First-principles data

Compound; System; Functional; Remark; Result
interstitial O near the interface of Al2O3 on cation-terminated In0.5Ga0.5As(001); 6.0 Å into the In0.5Ga0.5As from interface 2, the lower cation-terminated (001) face of In0.5Ga0.5As against Al2O3, bonded to 1 As + 1 Ga + 1 In at charge +2, bonded to 2 Ga + 2 In at charge -2; HSE06 hybrid DFT; "one site in one model; a metastable level; its depth differs with its charge; this method missed its lab check"; "defect transition level (+2/+1) above EV of In₀.₅Ga₀.₅As 0.27 eV; depth of the (+2/+1) level below the In₀.₅Ga₀.₅As conduction band minimum 0.25 eV; thermodynamic charge-state transition energy (+2/+1) measured from the valence band top of amorphous Al₂O₃ 2.17 eV; separation between the amorphous Al₂O₃ conduction-band edge and the +2/+1 trap level, EC − Et 3.27 eV"
H interstitial near the interface of pseudomorphic In₀.₅Ga₀.₅As with InP(001); 3.4 Å into the InP from interface 1, bonded to 1 P at charge +1, bonded to 1 In at charge -1; TASK; "one site in one model; one charge is only metastable; its depth differs with its charge; the same calculation in HSE06 missed its lab check"; defect transition level (+1/0) above EV of In₀.₅Ga₀.₅As 1.11 eV